Computed values

[r²SCAN] Ni3InN (P63/mmc) (remark: the magnetic order is undecided): net moment = 0.03 μB/atom
[r²SCAN] Mg1 Rh1 Tl1 (Pmma, No. 51): net moment = 0.00 μB/atom
[r2SCAN0] Al15 As1 Be1 Hf7 O40 (P1, No. 1): net moment = 0.00 μB/atom
[r2SCAN+rVV10] Bi1 Ge1 Rh3 (P-6m2, No. 187): net moment = 0.00 μB/atom
[r²SCAN] K2 N3 O6 Zr6 (P-31m, No. 162): net moment = 0.00 μB/atom
[r²SCAN] B2 Ge1 Mg1 O6 (R-3, No. 148): net moment = 0.00 μB/atom
[HSE06] Ga2 O9 Y4 (P21/c, No. 14): net moment = 0.00 μB/atom
[r²SCAN] Ba4 O1 Zn1 (P4/nmm, No. 129) (remark: the magnetic order is undecided): net moment = 0.03 μB/atom
[r²SCAN] Be1 Co3 Ge3 Ni2 (P63/mmc, No. 194): net moment = 0.28 μB/atom
[r²SCAN] FeCo5Ge3 (P63/mcm): net moment = 0.50 μB/atom
[r2SCAN+rVV10] Al2 As1 La2 Si2 (R-3m, No. 166): net moment = 0.00 μB/atom
[r2SCAN+rVV10] CsAgHfSe3 (P21/m): net moment = 0.00 μB/atom
[r²SCAN] Au1 Ca3 (Pnma, No. 62): net moment = 0.00 μB/atom
[r²SCAN] Pb1 S24 Sc23 Se24 (P1, No. 1): net moment = 0.00 μB/atom
[r2SCAN+rVV10] O4 Rb2 Si1 Zn1 (I-4, No. 82): net moment = 0.00 μB/atom
[r²SCAN] Nb1 Si1 Ta1 (Fmmm, No. 69): net moment = 0.00 μB/atom
[r²SCAN] Al1 K1 La8 O40 Ta8 Ti3 (P-1, No. 2): net moment = 0.00 μB/atom
[r2SCAN+rVV10] diyttrium triselenide (R-3m, No. 166): net moment = 0.00 μB/atom
[r²SCAN] B2 O6 Ru1 V1 (R-3, No. 148): net moment = 0.10 μB/atom
[r²SCAN] RbPtCu5AlAs2 (P3m1): net moment = 0.00 μB/atom
[r²SCAN] Ag2BeSnS4 (I-42m): net moment = 0.00 μB/atom
[r2SCAN+rVV10] Bi2 C6 Ga2 Hf7 Hg1 Ta2 (R-3m, No. 166): net moment = 0.00 μB/atom
[HSE06] C1 La23 O48 Sr1 V7 (Pm, No. 6) (remark: the magnetic order is undecided): net moment = 0.17 μB/atom
[r2SCAN+rVV10] hafnium(III) bromide (P63/mcm, No. 193): net moment = 0.00 μB/atom